Calculations on an ordered alloy with Mo substituting for 1 of 16 Cu atoms in Cu (copper) in Fm3̄m, #225 (neutral Cu₁₅Mo cell, space group Im-3m) with r2SCAN (remark: good to about 1 Å³) yield a volume change per Mo atom (from the pure host) of 5.7 Å³.